Calculated properties

Compound, Case, Functional, Remark, Cd 3d binding energy shift with respect to the pristine bulk [eV]
cubic CdTe, "H_{i}-V_{Te} associate, charge +1, atom: Cd with 1 H at 1.95 Å and 3 Te at 2.84 to 2.96 Å, 1.9 Å from the defect", HSE06 ΔSCF on r2SCAN geometries, "such values missed their lab check, which had only other elements", 0.44